Computed values

hydroxylated α-cristobalite SiO$_2$(101) (single silanols, 4.9 OH/nm²), band of the O-H stretch of OH bonded to Hf (the 3rd highest in wavenumber of 3 such; one mode per cell) at the reacting site before the step Hf-O-H* + SiH3(NiPr2) → Hf-O-SiH3* + HNiPr2 (earlier: HfCl4 binds at O-H and loses Cl as HCl, then H2O replaces the grafted group's Cl with OH, releasing HCl (three times)), simulation cell of 1.6 nm²
functional: rev-vdW-DF2
remark: not checked against measurements
out-of-plane IR intensity per cell: 19 km/mol

otherwise hydrogen-saturated 2×1 silicon (001) surface, band of the umbrella of SiH3 bonded to Ge (one mode per cell) at the reacting site after the step SiH4(g) → SiH3* + H* (at the two atoms of one dimer (bare Ge and bare Ge)), simulation cell of 2.4 nm²
functional: PBEsol
remark: not checked against measurements; the product may have lower forms; rough, from few k-points
absolute IR intensity A per cell (E ∥ surface, both directions summed): 150 km/mol